crystal; case; theory; remark; ionisation energy (from the bulk band edge, mean of both faces) [eV]
freestanding (100)-oriented antipolar Pbca ZrO2 thin film with a thickness of 12 cation layers; orientation given in the axes of a 10.1 × 5.3 × 5.1 Å cell, both faces clean; one-shot HSE06 on r2SCAN+rVV10 orbitals and geometries; "this method missed its lab check; the k-mesh can miss a band edge"; 8.47
freestanding (001)-oriented antipolar Pbca HfO2 thin film with a thickness of 6 cation layers; indices based on a 10.0 × 5.2 × 5.0 Å unit cell, +1.5% in-plane biaxial strain, no adsorbates; r2SCAN+rVV10; "the same calculation in HSE06 missed its lab check; the k-mesh can miss a band edge"; 7.43